Calculated properties

crystal & symmetry & case & theory & remark & result & experiment \\
\hline
Ti$_{2}$CCl$_{2}$ MXene & - & - & rVV10 & - & V/N 16 Å^3/atom & - \\
KAgZn3S2O2 & Cm & - & r²SCAN+rVV10 & doubtful & hole effective mass (harmonic mean over directions) 0.805 m0 & - \\
Ir2PdZn3 & Cmmm & - & optB86b-vdW & - & DOS within ~0.2 eV of E$_{F}$ 0.449 states/eV per atom & - \\
LaPd$_{4}$Zn & Cmmm & -1.5% biaxial strain in the (100) plane & HSE06 & without LO-TO splitting & highest phonon wavenumber at q = 0 (without LO–TO splitting) 253 cm-1 & - \\
LaAu$_{2}$Zn$_{2}$ & I4/mmm & - & r²SCAN+SOC & - & formation energy from the elements -0.6 eV atom⁻¹ & - \\
MnSnS4 & P2/m & - & r²SCAN+rVV10 & - & DOS within ~0.2 eV of E$_{F}$ 0.045 states/eV per atom; spin polarization around the Fermi energy 34.35 %; largest on-site spin moment 3.205 Bohr magnetons & - \\
CaLa2Te3 & P-3m1 & - & PBEsol & - & DOS within ~0.2 eV of E$_{F}$ 0.523 states/eV per atom; G$_{Hill}$ 24.87 GPa; Young's modulus (Voigt–Reuss–Hill average) 64.37 GPa; stiffness matrix element C11 83.07 GPa; stiffness matrix element C12 27.99 GPa; stiffness matrix element C13 44.08 GPa & - \\
Ti4GaAlN2 & P-6m2 & - & PBEsol & - & softest optical mode frequency at q = 0 (negative if unstable) 105.3 cm-1; phonon-induced electrical resistivity parallel to the basal plane at 300 K 19.30 μΩ-cm; ρ$_{ph}$(300 K) along c 26.86 μΩ-cm; λ$_{e}$-ph 0.276; electronic mean free path ℓ at 300 K 7.921 nm & - \\
MgCd$_{2}$SeTe$_{2}$ & Cm & - & r²SCAN-L & - & hole effective mass (harmonic mean over directions) 0.332 m0 & - \\
MnCo2Ge & Fm-3m & - & LDA & - & net magnetization 1.2 Bohr magnetons per atom & saturation moment per atom 1.28 μB (L21, spontaneous magnetisation at 4.2 or 5 K) \\
HfV2Rh9 & P-3m1 & -0.8% biaxial strain in the (0001) plane & r²SCAN & without LO-TO splitting & highest phonon wavenumber at q = 0 (without LO–TO splitting) 276 cm-1 & - \\
rhombohedral BiAlO$_{3}$ & R3c & - & r²SCAN & - & V/N 11 Å^3/atom & - \\
HfMo$_{3}$Se$_{2}$Te$_{6}$ & P3m1 & - & r²SCAN+rVV10+SOC & - & DOS within ~0.4 eV of E$_{F}$ 0.213 states/eV per atom & - \\
InAlP$_{2}$ & P3m1 & +3% biaxial strain in the (0001) plane & PBEsol & - & theoretical energy gap 1.2 eV & Al0.5In0.5P (alloy, F-43m): smallest direct gap 2.61 eV (film, 6e+17 carriers per cm³, p-type cladding layer in laser structure, photoreflectance) \\
Li2ZnIn2Se4S & Cm & - & PBEsol & - & softest optical mode frequency at q = 0 (negative if unstable) 35.50 cm-1 & - \\
Mg$_{2}$Cu$_{3}$As & R-3m & - & RPA@r²SCAN & - & formation energy from the elements -0.2 eV atom⁻¹ & - \\
YRuIr & Imma & +3% biaxial strain in the (001) plane, other dimensions held & PET-OMAD-S (machine-learned potential) & - & ΔE vs. the undeformed cell 36.30 meV/atom; half-trace of the in-plane stress tensor (compression negative) 10.44 GPa & - \\
LaCu$_{4}$In & F-43m & +2% biaxial strain in the (001) plane & PBEsol & - & V/N 16 Å^3/atom & - \\
TiN & - & +1.2% shear strain between [001] and [110] & HSE06 & - & theoretical energy gap 0.0 eV & unstrained TiN (rock-salt (B1), Fm-3m): band gap 0 eV (a metal, no gap) \\
Y$_{2}$SiGeO$_{7}$ & P2$_{1}$/m & - & PBEsol & - & m$_{e}$* 0.51 m0 & - \\
Al$_{2}$PAs & P3m1 & +3% uniaxial strain along [0001] & DD-r²SCANH & - & theoretical energy gap 2.4 eV & - \\
YSi$_{2}$TaS$_{8}$ & I-4m2 & - & r²SCAN & without LO-TO splitting & highest phonon wavenumber at q = 0 (without LO–TO splitting) 614 cm-1 & - \\
YZrIr$_{2}$Al & I-4m2 & +1.2% uniaxial strain along [001] & r²SCAN+SOC & - & theoretical energy gap 0.0 eV & - \\
BSb & P6$_{3}$mc & - & PBEsol & - & highest Γ-point phonon frequency of the simulation cell 618.1 cm-1 & - \\